DFT results

Calculations on an In atom (bonded to 6 O; to 5 O without the defect; 2.78 Å from the defect) at interstitial H (charge -1; as a hydroxyl; nearest metals Zn at 2.2 Å, Zn at 2.4 Å, In at 2.8 Å, Ga at 2.9 Å and Zn at 3.1 Å) in amorphous InGaZnO4 with r2SCAN (remark: not checked against measurements; a learned potential made the glass; metals trap two of the electrons, and in HSE06 such forms are almost never as stable as charge +1; includes a lasting rearrangement of the glass; without the cell's charged background, about 0.2 eV higher per unit of positive charge; with the core hole its sign may differ) yield an initial-state In 1s core-level shift (CLS) from the mean In binding energy in the defect-free film of -0.20 eV and an initial-state In 1s core-level binding energy shift relative to the same atom in the defect-free structure of 0.07 eV.

Calculations on the Σ11 CSL symmetric tilt boundary in fcc Cu (GB plane (113), rotation axis [1-10]) with r2SCAN (remark: this method missed its lab check) yield an interfacial energy of the grain boundary of 0.348 J/m2 and an excess volume per unit area of 0.14 angstrom.

Calculations on wurtzite Al0.75Sc0.25N with P on 2.08% of the anion sites (stress-free, one quasi-random Al36Sc12PN47 cell, single domain) with r2SCAN (remark: the same calculation in r2SCAN+rVV10 missed its lab check) yield a piezo coefficient d33 of 13.2 pm/V, a piezo coefficient d31 of -4.8 pm/V, a piezo coefficient d15 of -2.3 pm/V and a clamped-film piezoelectric coefficient d33,f along c of 8.49 pm/V.

With rev-vdW-DF2//r²SCAN+rVV10, we obtain for the reaction [C5H4N]* + Hf(NEtMe)4 → NEtMe* + [C5H4N]Hf(NEtMe)3* (Hf(NEtMe)4 = tetrakis(ethylmethylamido)hafnium) at a full inhibitor layer of pyridine (bound by pyridine → C5H4N* + ½ H2; 4.7 per nm²), less one molecule per cell, on bare W(110) (1.48 nm² cell) (remark: not checked against measurements) a final-state energy with products adsorbed, relative to reactants at infinite separation of 1.14 eV.

With optB88-vdW//rev-vdW-DF2, we obtain for the step in which adsorbed CH2C(CH)O and adsorbed O react to give adsorbed CHC(CH)O and adsorbed OH on Ru(10-15) (remark: the same calculation in rev-vdW-DF2 missed its lab check) an activation barrier with respect to the separately adsorbed reactants of 1.69 eV.

With binary-encounter-Bethe (BEB) theory on Hartree-Fock orbitals with an ωB97M-V threshold, we obtain for gaseous ZnCpEt (name: (cyclopentadienyl)(ethyl)zinc) (remark: not checked against measurements) a total electron impact ionisation cross-section at 70 eV of 18.9 Å², a total electron impact ionisation cross-section at 100 eV of 18.5 Å², a total electron impact ionisation cross-section at 200 eV of 15.0 Å², a total electron impact ionisation cross-section at 500 eV of 9.13 Å² and a total electron impact ionisation cross-section at 1000 eV of 5.66 Å².

With RPBE//r²SCAN+rVV10, we obtain for the reaction S(surface) + O2(g) → 2 O(surface) + 1/2 S2(g) on monolayer MoS2, after replacing 8.6 S per nm² by 2 O each (1.40 nm² cell) (remark: not checked against measurements; a rebuilt layer, which a real surface needn't reach) an avg. reaction energy, zero to current coverage of -1.30 eV.

With HSE06 ΔSCF on r²SCAN+rVV10 geometries, we obtain for a surface Si atom (bonded to 3 N, and to C of the adsorbate; 1.2 Å below the adsorbate-free surface's top heavy atom) beside reacted AlMe2(OiPr) (split into C4H10AlFO (with F from the slab, on F) and CH3 (on Si)) on β-Si3N4(0001) with 6.0 F and 6.0 NH per nm² (surface coverage 0.67 nm⁻²) (remark: its lab check passed, but had no case like this; other products may be lower) an EB(Si 2p3/2) (adsorbate-free surface E_vac = 0, calibrated to one experimental line) of 106.52 eV and a Si 2p3/2 core-level shift with respect to the substrate line of -0.34 eV.

Calculations on the reaction C5H13O2Si* + H2 → C5H14O2Si + H* at a full inhibitor layer of trimethoxy(propyl)silane (bound by Si(nPr)(OMe)3 + H* → SiC5H13O2* + CH4O; 2.8 per nm²) on amorphous SiO2 surface bearing 4.1 OH groups per nm² (1.45 nm² supercell) with r²SCAN+rVV10 (remark: one patch of a glass that a learned potential made; the slab has a lower form) yield a net Bader charge of the reacting O atom at the TS of -1.56 e and a net Bader charge of the reacting Si atom at the TS of 3.16 e.

With one-shot HSE06 on r²SCAN+rVV10 orbitals and geometries, we obtain for a substrate-free Hf0.5Zr0.5O2 film with a thickness of 8 cation layers, cut parallel to the (011) plane of the polar Pca21 crystal (spontaneous polarization along c, Hf and Zr on alternating atomic planes, 2:1 F-for-O exchange, 3 O replaced per 37 Å² of each surface) (remark: not checked against measurements) an energy of the parent bulk crystal relative to the bulk monoclinic (P21/c) phase of 66.1 meV per cation.

Calculations on a single Al adatom on Si(100)-(2×1):Cl (1 Cl per Si dimer atom) with r²SCAN+rVV10 (remark: a lower site between the capping atoms may have been missed; may depend on the cell and k-mesh) yield a shortest distance to an Cl atom at the transition state of the lowest-barrier hop of 2.50 angstrom, an adatom height at the transition state of the easiest hop, relative to the clean surface's outermost atom of 1.56 angstrom and an absolute value of the Hirshfeld-projected spin moment on the adatom, easiest-hop TS of 0.00 μB.

With r²SCAN with semicore states, we obtain for an O atom (bonded to 3 In and 1 Zn at 2.15 to 2.39 Å) in amorphous In-Zn oxide (In:Zn = 5:1) (defect-free, quenched sample 2) (remark: such values missed their lab check; a learned potential made the glass) a ¹⁷O quadrupole coupling constant (C_Q) of 1.69 MHz.

Calculations on cyclo[CCH2CH2CHCCH2CH2CH](ads) + O(ads) → cyclo[CCH2CH2CHCCHCH2CH](ads) + OH(ads) on Ir(111) with harmonic transition-state theory on r²SCAN+rVV10//rev-vdW-DF2 (remark: the same calculation in rev-vdW-DF2 missed its lab check on barriers) yield a 200 °C forward rate constant per site at unit coverages, log10(k/s⁻¹) of 0.8, a 300 °C forward rate constant per site at unit coverages, log10(k/s⁻¹) of 2.9, a 400 °C forward rate constant per site at unit coverages, log10(k/s⁻¹) of 4.5 and a log10 kb (s⁻¹ per site, unit coverages) at 300 °C of 1.6.

Calculations on a vacuum-separated HfO2 (001) slab containing 8 cation planes and constructed from the tetragonal structure (space group P42/nmc) (indexed with a = 3.6 Å, b = 3.6 Å, c = 5.2 Å, coverage of 2 H2O per 25 Å² on each surface) with one-shot HSE06 on r²SCAN+rVV10 orbitals and geometries (remark: not checked against measurements; it may have no barrier to the lower form; only metastable) yield a formation energy relative to monoclinic P21/c bulk and gas-phase H2O at 0 K of 213.0 meV per cation.

With rev-vdW-DF2//r²SCAN+rVV10, we obtain for the reaction [C2H5O]* + Ru(EtCp)2 → EtCp* + [C2H5O]Ru(EtCp) (Ru(EtCp)2 = bis(ethylcyclopentadienyl)ruthenium) at a full inhibitor layer of ethanol (bound by EtOH + OH* → C2H5O* + H2O; 5.4 per nm²) on amorphous Al2O3 surface bearing 7.2 OH groups per nm² (1.11 nm² supercell) (remark: not checked against measurements; from a constrained structure, not a true saddle; one patch of a glass that a learned potential made; the slab has a lower form) an apparent barrier (transition state vs. separated reactants) of 4.22 eV and an activation energy Ea referenced to the adsorbed state of 4.88 eV.

With transition-state theory on r²SCAN+rVV10, we obtain for bis(ethylbenzene)molybdenum adsorbed on a full inhibitor layer of trimethoxy(propyl)silane (bound by Si(nPr)(OMe)3 → SiC5H13O2* + CH2O* + ½ H2; 2.0 per nm²), less one molecule per cell, on pristine Mo(110) (1.54 nm² supercell) (remark: not checked against measurements; with estimated vibrations) an Arrhenius activation energy of molecular desorption at 250 °C of 1.56 eV, a log10 of the pre-exponential for desorption of the adsorbed molecule without reaction, in s⁻¹, at 250 °C of 19.1, a log10 of the molecular desorption rate constant in s⁻¹ at 150 °C of 0.4, a log10 of the molecular desorption rate constant in s⁻¹ at 250 °C of 4.0 and a log10 of the molecular desorption rate constant in s⁻¹ at 350 °C of 6.4.

With CCSD(T)//ωB97X-D3(BJ), we obtain for gaseous CrH2 (name: chromium dihydride) (remark: not checked against measurements) an IE_v of 8.78 eV, an adiabatic ionization energy (AIE) including structural rearrangement of the cation of 6.35 eV, a vertical electron affinity EA_v of 0.54 eV, an adiabatic EA of 1.29 eV and a vertical electron detachment energy of the anion of 1.60 eV.

Calculations on gaseous Ru(CO)2(PH3) (name: dicarbonyl(phosphine)ruthenium) with binary-encounter-Bethe (BEB) theory on Hartree-Fock orbitals with an ωB97M-V threshold (remark: not checked against measurements; Hartree-Fock's electronic state may differ from DFT's) yield a total electron impact ionisation cross-section at 8 eV of 0.266 Å², a total electron impact ionisation cross-section at 10 eV of 0.905 Å², a total electron impact ionisation cross-section at 12 eV of 1.88 Å², a total electron impact ionisation cross-section at 15 eV of 3.41 Å², a total electron impact ionisation cross-section at 20 eV of 6.47 Å² and a total electron impact ionisation cross-section at 30 eV of 11.3 Å².